Computed values

LuYAl2O6 (Fm-3m) was studied in PW91, where its calculated minimum direct energy gap equals 3.018 eV.
Within DFT-PBEsol, In$_{4}$GaAlP$_{6}$ (No. 8) is found to have a calculated minimum direct energy gap of 0.955 eV.
HfSSe (No. 156) was studied in GW (G0W0 from PBE), where its calculated minimum direct energy gap equals 2.422 eV.
Within PW91, SnMgSeTe (No. 156) is found to have a calculated minimum direct energy gap of 0.525 eV.